Calculated properties

r²SCAN+rVV10 gives PdNaKTe2 (Cmc2_1) a volume of 29.6 Å³/atom.

r2SCAN gives Sr2CuRhO6 (I4/m) a mean spins with what they induce (Cu) of 1.42 μB and a mean spins with what they induce (Rh) of 2.57 μB.

r2SCAN predicts that RhBa4O6 (R-3c) has an elastic constant (C11) of 133 GPa, an elastic constant (C12) of 61.3 GPa, an elastic constant (C13) of 53.9 GPa, an elastic constant (C33) of 170 GPa, an elastic constant (C44) of 38.0 GPa and an elastic constant (C14) of 1.2 GPa.

HSE06 gives KCs2At3 (P-3m1) a calculated band gap of 4.02 eV.